| Compound | Symmetry | System | Functional | Result |
|---|---|---|---|---|
| trigonal W<sub>6</sub>Hf<sub>7</sub>O<sub>30</sub> | P3, #143 | - | MACE-MPA-0 (machine-learned potential) | atomic volume 14.3 Å³ per atom |
| BaSrF2 | R-3m | - | DFT-r2SCAN | ΔE<sub>f</sub> -3.12 eV per atom |
| Sn6GePb5 | P3m1 | - | DFT-r2SCAN | mean density of states in a window of roughly ±0.4 eV centred on E<sub>F</sub> 0.216 states/eV per atom |
| rhombohedral Ni<sub>5</sub>Ba<sub>6</sub>O<sub>15</sub> | R32, #155 | - | DFT-r2SCAN | ΔE<sub>f</sub> -2.05 eV per atom |
| monoclinic Ga<sub>4</sub>YLaCa<sub>2</sub>Si<sub>4</sub> | C2/m, #12 | - | DFT-PBEsol | mean density of states in a window of roughly ±0.4 eV centred on E<sub>F</sub> 0.357 states/eV per atom; G<sub>VRH</sub> 44.94 GPa; VRH Young's modulus 109.2 GPa; Poisson's ratio (Hill) 0.215; polycrystalline longitudinal sound velocity 5.154 km/s; polycrystalline transverse sound velocity 3.105 km/s |
| PdCo3GeSi3 | R3 | - | optB88-vdW | calculated E<sub>g</sub> 0.00 eV |
| tetragonal Ni<sub>5</sub>Co<sub>3</sub> | P4/mmm, #123 | - | DFT-HSE06 | calculated E<sub>g</sub> 0.00 eV |
| tetragonal AuLiRb<sub>2</sub>H<sub>6</sub> | I4/mmm, #139 | +1% strain along the [100] axis, no transverse cell relaxation | RS-DDH | calculated smallest direct gap 4.725 eV |